We ran HSE06 on a hydrogen interstitial defect in theta-alumina (total magnetic moment 0 μB for q = +1 and 1 μB for q = 0) (remark: one charge is never the lowest (negative U)) and found that its offset ΔQ of the potential energy curve minima for charge states +1 and 0 is 1.96 amu^½ Å and its largest atomic displacement between the +1 and 0 charge states is 0.58 Å.
We ran DD-r²SCAN on a tantalum-for-hafnium substitution adjacent to a nitrogen-for-oxygen substitution in monoclinic hafnium oxide (4-fold Hf-coordinated O site, mean distance 2.20 Å, total magnetic moment 0 μB for q = 0 and 1 μB for q = -1) and found that its offset ΔQ of the potential energy curve minima for charge states 0 and -1 is 1.49 amu^½ Å and its largest atomic displacement between the 0 and -1 charge states is 0.13 Å.